First-principles data

compound & case & functional & remark & difference in Fermi level depth in the valence band (with SOC minus without, undoped host, rigid bands, equal hole count) [eV] \\
\hline
heavily doped InSb (F-43m) with 6.25% substitution of Sb by Ge ([Ge] = 9.0×10²⁰ cm⁻³) & periodic dopants (q = 0), undoped r2SCAN+rVV10 cell & r2SCAN meta-GGA & not checked against measurements & 0.196 \\